Calculated properties

rhombohedral WB2 in R-3m, rhombohedral
functional: r2SCAN+SOC
remark: doubtful: it includes the strain energy of another functional's geometry
E_f: -0.32 eV atom⁻¹

SrSnS2 in P21/m, (100) surface, 4.2 Å film
functional: DFT (PBEsol)
theoretical Eg (direct): 2.041 eV